Calculated properties

| Crystal | Space group | Theory | Result |
|---|---|---|---|
| C3Cl3N3O3 | C2/c | r2SCAN+D4 | formation energy -0.31 eV per atom |
| BiCaSr | I4/mmm | DFT (r2SCAN) | magnetic moment 0.00 μB per atom |
| MgZr3 | Pm-3m | DFT (r2SCAN) | volume 22.5 Å³ per atom |
| Cs2NiI6 | P63mc | r2SCAN+rVV10 | magnetic moment 0.00 μB per atom |